Computed values

GLLB-SC run on ordered SbOBr0.5I0.5 (space group P4mm, No. 99) finished: electron band mass = 0.38 mₑ
PBEsol+D3(BJ) run on ordered In0.4Ga0.2Al0.4As (space group R3m, No. 160) finished: electron band mass = 0.04 mₑ